DFT results

## InGaZnO₄ in the amorphous state, O atom (bonded to 1 In, 2 Ga and 1 Zn; 3.41 Å from the defect) at an O vacancy (charge +2; the missing O was bonded to 1 In, 1 Ga and 2 Zn; nearest metals Zn at 1.9 Å, Ga at 2.1 Å, Zn at 2.5 Å, In at 3.0 Å and Ga at 3.1 Å)
HSE06 on r2SCAN geometries results
remark: such values missed their lab check; a learned potential made the glass
quadrupole coupling C_Q of ¹⁷O: 2.10 MHz